First-principles data

When Li2TlSbO4 (space group I-42m) is calculated with HISS+SOC, the calculated lowest direct bandgap is 3.681 eV, the hole effective mass (harmonic mean over directions) is 1.248 m₀, the c11 is 89.99 GPa, the c12 is 51.75 GPa, the c13 is 40.35 GPa and the c33 is 65.98 GPa.
We ran PBEsol+D3 on 3R-copper indium oxide (+1.5% uniaxial deformation along [11-20]) and found that its calculated lowest direct bandgap is 0.637 eV.
We ran DFT-HSE06 on Be2MgS4Zn (space group P-42m, #111) ((001)-plane biaxial strain: +2%, cell clamped out of plane) and found that its calculated lowest direct bandgap is 4.264 eV, its energy relative to the unstrained structure is 7.337 meV/atom and its ⟨σ∥⟩ (tension positive) is 3.211 GPa.
When GaBP2 (space group R3m) is calculated with HSE03, the calculated lowest direct bandgap is 1.920 eV.
We ran r2SCAN+rVV10 on Cd2Hg2Se5Zn (space group R3m, #160) (remark: doubtful: the gap is so narrow that the bands may be crossed or inverted) and found that its calculated lowest direct bandgap is 0.116 eV.
We ran PBEsol+D3 on LiCd2GaS4 (space group I-42m) (on the lattice of LiZn2GaS4) and found that its calculated lowest direct bandgap is 2.294 eV.
We ran DD-r2SCANH on Rb2ScSe4Y (space group P2/m, #10) (+2.4% uniaxial deformation along [001]) and found that its calculated lowest direct bandgap is 3.079 eV.
When As2Se3 (arsenic triselenide) (space group C2/m, #12) (-3% uniaxial deformation along [100]) is calculated with HSE06+D3(BJ), the calculated lowest direct bandgap is 0.975 eV, the energy relative to the unstrained structure is 4.019 meV/atom and the uniaxial normal stress (compression negative) is -2.122 GPa. Experimentally, unstrained As2Se3 (phase not stated) has a smallest direct gap of 2.0 eV (single crystal, 300 K, optical absorption).